Calculated properties

[r2SCAN] Mg₂Zn₃Sn (P6₃/mmc): mean Bader atomic volume of magnesium = 7.5 Å3, mean Bader atomic volume of zinc = 19.9 Å3, mean Bader atomic volume of tin = 41.1 Å3
[r2SCAN] Zr₃Cu₂Al₇ (R3̄m): mean Bader atomic volume of zirconium = 17.1 Å3, mean Bader atomic volume of copper = 22.3 Å3, mean Bader atomic volume of aluminum = 14.4 Å3
[r2SCAN+rVV10] Rb₂TlTaSe₄ (I4̄2m): mean Bader atomic volume of rubidium = 28.3 Å3, mean Bader atomic volume of thallium = 33.3 Å3, mean Bader atomic volume of tantalum = 16.3 Å3, mean Bader atomic volume of selenium = 39.8 Å3
[r2SCAN+rVV10] Y₆AuBi₂ (P6̄2m): mean Bader atomic volume of yttrium = 20.8 Å3, mean Bader atomic volume of gold = 42.2 Å3, mean Bader atomic volume of bismuth = 45.1 Å3